Simulation summary

- Cd4ZnS5 [R3m], (11-20) surface, 6.1 Å film: PET-OMat-S+D3(BJ) (machine-learned potential) surface energy per unit area 0.57 J/m^2
- orthorhombic CsCaHClF [Pmmm]: DFT-PBEsol K0 32 GPa
- orthorhombic NbTl2F4 [Fmmm]: DFT-PBEsol volume per atom 24.0 Å3/atom
- Hf2Ir2CoNiAl2 [P-4m2]: DFT-PBEsol formation energy -0.78 eV/atom
- V2W5, slab model of the (001) surface, parent-cubic {310} orientation, thickness of about 14 Å, with replacement of the outermost tungsten by chromium: DFT-PBEsol total magnetic moment per atom 0.11 Bohr magnetons per atom
- orthorhombic NiAg2Cu5 [Pmmm], neutral interstitial C atom (C_i), 32 atoms per supercell, pure elements as reference: TM (remark: doubtful: it includes the strain energy of another functional's geometry) E_form 1.31 eV
- MgIn6Sn2 [P-3m1], (10-11) surface, 8.2 Å film: DFT (LDA) (remark: doubtful) density of states within about 0.2 eV of the Fermi energy 0.422 states/eV per atom
- MgZn5S5Te [P3m1], I substituting for S (site 5 of 5), 1 in 15: DFT-r2SCAN a-axis lattice constant 3.989 Å, c-axis length 19.49 Å, mean distance between the dopant and its 4 nearest neighbours 2.825 Å, relative change in volume per atom 3.969 %
- Ni2Au3CuSn6 [P-31m]: DFT-PBEsol lowest Γ-point phonon frequency excluding acoustic modes (imaginary reported as negative) 46.26 cm⁻¹
- cubic BaMgGe [P213], (110) facet, 10.2 Å thin film: SevenNet-l3i5 (machine-learned potential) surface energy per unit area 0.36 J/m^2
- La4As3Se [P2/c], neutral As-on-Se antisite, 32-atom cell, from the pure elements: DFT-PBEsol E_form 1.21 eV
- monoclinic AuCu6In2 [C2/m]: DFT (LDA) density of states within about 0.4 eV of the Fermi energy 0.279 states/eV per atom